Calculated properties

According to GGA-PBEsol, Mg₂Zn₂SiGeS₈ (C2/m) has a mean atomic volume of 18.9 Å^3/atom.
At the rSCAN level, hexagonal gallium(III) phosphide(112̄0) surface (5.7 Å film) shows an electron affinity (EA) of 4.64 eV. In experiments on GaP (F-43m), the electron affinity is 3.61 eV.
At the EAM (force field) level, FeCo₂Pd₅ (Pm) shows a shear modulus (VRH average) of 57.42 GPa, a modulus of elasticity (Hill average) of 156.8 GPa and a highest Γ-point phonon frequency of the simulation cell of 249.1 cm^-1.
At the GGA-PBE level, an indium atom occupying a zirconium lattice site in Ba₂ZrSnO₆ (P4/mmm) (1 in 4) shows a lattice parameter a of 4.231 angstrom, a c-axis lattice parameter of 8.416 angstrom, a mean dopant–neighbour distance over the 6 closest atoms of 2.177 angstrom and a per-atom volume change ΔV/V0 of 0.796 %.
At the GGA-PBE level, AlSc₂N₃(001) surface (I4/mmm) (6.5 Å film) shows an ionization energy of 3.03 eV.
At the LDA level, GeSiN₂O(001) surface (P2₁) (4.8 Å film) shows a calculated Eg^dir of 2.848 eV.
At the PBE+D3 level, InGa2As3 (I-4m2) shows a calculated Eg of 0.00 eV.
At the GGA-PBEsol level, Li₄CaPbTa₄O₁₄ (Cmmm) shows an average distance between Ca and its 12 nearest neighbours of 2.738 angstrom.